{"formula": "C", "sg": "Fd-3m", "case": "Mg on C's site next to a vacancy of C, charge +1, spin 3/2, about C2h symmetry, nucleus: C with 4 C at 1.53 to 1.56 Å, 4.46 Å from the atom with the most spin, mean of 4 alike", "xc": "HSE06 hybrid DFT", "remark": "a state with opposed spins is lower; the ground state is unsure", "isotropic ¹³C hyperfine coupling a [MHz]": 5.06, "axial ¹³C hyperfine coupling b (A∥ = a + 2b) [MHz]": 0.79, "net spin on the atom (in its Voronoi cell) [electrons]": 0.017, "net s spin on the atom (in its PAW sphere) [electrons]": 0.002, "net p spin on the atom (in its PAW sphere) [electrons]": 0.011}